Calculated properties

Formula  System  Method  Remark  Result
Mo(NH3)Br3 on Mo/N-terminated β-Mo2N(001)  -  rev-vdW-DF2  some starts fell apart, so it may be short-lived  shortest adsorbate-surface Mo-Mo bond length 2.22 Å; d_min(Br–Mo), adsorbate Br to surface Mo 2.65 Å; length of the longest Mo-Br bond within the adsorbed species 2.64 Å; molybdenum–nitrogen bond length in the adsorbate 2.23 Å; nitrogen–hydrogen bond length in the adsorbate 1.03 Å
Mo(C6H6) on O-precovered Mo(110) (8.0 O/nm²)  lateral cell area: 1.12 nm²  rev-vdW-DF2  -  shortest adsorbate-surface Mo-Mo bond length 2.54 Å; length of the longest Mo-C bond within the adsorbed species 2.35 Å; maximum C–C bond distance in the adsorbate 1.43 Å
Si-terminated MoSi2(10-11) slab (hexagonal bulk structure) with MoOBr3 adsorbed  -  rev-vdW-DF2  the surface itself rearranges; some starts fell apart, so it may be short-lived  shortest adsorbate-surface Mo-Mo bond length 2.52 Å; d_min(Mo–Si), adsorbate Mo to surface Si 2.57 Å; d_min(Br–Si), adsorbate Br to surface Si 2.35 Å; d_min(O–Si), adsorbate O to surface Si 1.73 Å; d_min(O–Mo), adsorbate O to surface Mo 2.14 Å; length of the longest Mo-Br bond within the adsorbed species 2.87 Å